Q: What does GGA-PBEsol give for MnSnCl6 (space group P312) (on the lattice of MgSnCl6)?
A: The mean NN distance is 2.475 angstrom and the ⟨d⟩ from the Mn site to its 6 NNs is 2.494 angstrom.

Task: estimate the SevenNet-0 (machine-learned potential) result for In3AlP2As2 (space group Cm).
Answer: mean atomic volume 26.3 Å³/atom

Q: What does GGA-PBEsol give for SnCdTi6 (space group Pmm2, #25)?
A: The average DOS within approximately ±0.2 eV of the Fermi level is 0.975 states/eV per atom.

Task: estimate the r²SCAN result for AlIrLu (space group P-62m, #189) ((0001) biaxial strain, ε = -3.6%) (remark: without LO-TO splitting).
Answer: ω_max(Γ) 374 cm-1

Task: estimate the GGA-PBEsol result for Zn3Hg2MgSe6 (space group Pmm2, #25).
Answer: electron effective mass 0.05 m₀

Q: What does r2SCAN+rVV10 give for Al4Ni7Y (space group Pm, #6)?
A: The average DOS within approximately ±0.4 eV of the Fermi level is 0.460 states/eV per atom.

Task: estimate the HSE result for chalcopyrite CuBSe2 (space group I-42d) (+0.5% biaxial strain in the (100) plane).
Answer: calculated minimum direct band gap 2.451 eV, median optical transition energy 6.290 eV, strain energy 0.864 meV atom⁻¹ and average in-plane normal stress (+ tensile, − compressive) 0.785 GPa

Task: estimate the r²SCAN result for InPd3Ag3Sb (space group Imm2, #44) ((010) biaxial strain, ε = -1.2%).
Answer: mean atomic volume 17.3 Å³/atom

Task: estimate the LDA result for Al7Ni3Pt2Rh2 (space group P4/mmm, #123).
Answer: mean atomic volume 12.6 Å³/atom

Q: What does HISS give for Bi3La4Te (space group P2/c, #13) ((100) biaxial strain, ε = +0.5%)?
A: The calculated energy band gap is 0.00 eV.

Task: estimate the r²SCAN result for In2AlCu3Co6 (space group C2/m, #12) (remark: doubtful).
Answer: mean atomic volume 12.9 Å³/atom

Q: What does MACE-MPA-0 (machine-learned potential) give for SrCsSb (space group P63/mmc, #194)?
A: The heat of formation is -0.67 eV atom⁻¹.

Q: What does r²SCAN give for Hg2Cd3S4Se (space group Imm2, #44)?
A: The density is 7.394 g/cm3, the mean NN distance is 2.737 angstrom, the a-axis lattice constant is 3.901 angstrom, the lattice parameter b is 5.553 angstrom, the c is 19.61 angstrom and the ⟨d⟩ from the Hg site to its 6 NNs is 2.780 angstrom.

Task: estimate the revM11 result for Hg2Cd2MgSe5 (space group I-4m2, #119) (remark: doubtful: the k-mesh, or the interpolation on it, may be too coarse).
Answer: calculated minimum direct band gap 6.204 eV

Task: estimate the WC result for MgScHf (space group I4mm).
Answer: mean atomic volume 22.3 Å³/atom

Q: What does GGA-PBEsol give for ordered Mg0.25Hg0.75S (space group R3m, #160) ((0001) biaxial strain, ε = +0.8%)?
A: The strain energy is 0.953 meV atom⁻¹ and the average in-plane normal stress (+ tensile, − compressive) is 0.779 GPa.

Task: estimate the r²SCAN result for GaNiV6 (space group Pm-3, #200) (at the lattice parameters of Mo6NiGa).
Answer: net spin moment 0.46 μ_B/atom

Task: estimate the LDA result for Ba2OsN2 (space group I4/mmm) (remark: doubtful: it includes the strain energy of another functional's geometry).
Answer: heat of formation -0.82 eV atom⁻¹

Q: What does optPBE-vdW give for GeO2 (space group I41/amd, #141)?
A: The heat of formation is -1.71 eV atom⁻¹.
Measurements on GeO2 (phase not stated) find a formation enthalpy of -580 kJ/mol (298 K).

Q: What does GGA-PBEsol give for chalcopyrite ZnGeAs2 (space group I-42d) (at 0.5 GPa)?
A: The C33 is 106.7 GPa, the C44 is 52.52 GPa, the ν_H is 0.261, the v_L (polycrystal) is 4.814 km s⁻¹, the v_t (polycrystal) is 2.738 km s⁻¹ and the Debye temperature derived from elastic moduli is 322.1 K.
Experiment gives ZnGeAs2 (I-42d) at ambient pressure a transverse speed of sound of 2.73 km/s and a Debye temperature of 263 K (from elastic constants).

Q: What does rVV10 give for TiZrSe2Te2 (space group C2/m)?
A: The average DOS within approximately ±0.2 eV of the Fermi level is 0.319 states/eV per atom.

Task: estimate the r2SCAN+D3(BJ) result for SnGeSSe3 (space group P3m1, #156) ((0001) in-plane biaxial strain of +2.4%, no out-of-plane cell relaxation).
Answer: strain energy 12.77 meV atom⁻¹ and average in-plane normal stress (+ tensile, − compressive) 3.442 GPa

Task: estimate the MACE-MPA-0 (machine-learned potential) result for Li2Ca5 (space group C2/c, #15) (remark: doubtful).
Answer: G_VRH 8.48 GPa, isotropic Young's modulus in the Voigt–Reuss–Hill (VRH) scheme 21.43 GPa, ν_H 0.263, v_L (polycrystal) 4.367 km s⁻¹, v_t (polycrystal) 2.477 km s⁻¹ and Debye temperature derived from elastic moduli 246.6 K

Q: What does r²SCAN give for beta-Ga2Se3 (+3.6% [100]/[010] shear strain)?
A: The hole effective mass (harmonic mean over directions) is 0.403 m₀, the strain energy is 2.629 meV atom⁻¹ and the shear stress τ is 0.924 GPa.